- InSb2Se3 (space group C2/m): r2SCAN+rVV10 shear modulus 7 GPa, modulus of elasticity in tension 20 GPa
- tetragonal Ti<sub>4</sub>GaSi<sub>7</sub> (space group I-4m2): r2SCAN V/N 14.4 Å^3/atom
- tetragonal Zr<sub>4</sub>ZnSi (space group P4/mcc), (102)-oriented surface: r2SCAN vacuum work function 3.44 eV
- orthorhombic La<sub>2</sub>Rh<sub>3</sub>Sn<sub>5</sub> (space group Ibam): r2SCAN+rVV10 shear modulus 40 GPa, modulus of elasticity in tension 106 GPa